The point defect Fe<sub>Al</sub> in wurtzite AlN (P6<sub>3</sub>mc, hexagonal) (charge -1, spin 2, about Cs symmetry, nucleus: Al with 4 N at 1.84 to 1.91 Å, 3.11 Å from the atom with the most spin, mean of 2 alike) was studied in DD-PBE0 on HSE06 geometries, where its ²⁷Al quadrupolar coupling constant equals -4.48 MHz and its Voronoi atomic spin population ρ equals 0.009 electrons.
Interstitial Ta in α-Al2O3 (R-3c) (charge -1, spin 1, about C1 symmetry, nucleus: Al with 4 O at 1.81 to 1.91 Å, 2.34 Å from the atom with the most spin) was studied in r2SCAN on HSE06 geometries (remark: this charge is never the stable one; the ground state is unsure), where its ²⁷Al quadrupolar coupling constant equals -16.4 MHz and its Voronoi atomic spin population ρ equals 0.050 electrons.